Computed values

crystal; system; functional; distance from W to P (the 4 nearest P) [Å]; stretching force constant between W and P (the 4 nearest P) [eV/Å²]
cubic BP; tungsten at the boron position, net charge -1 e; r2SCAN meta-GGA; 2.22; 20.3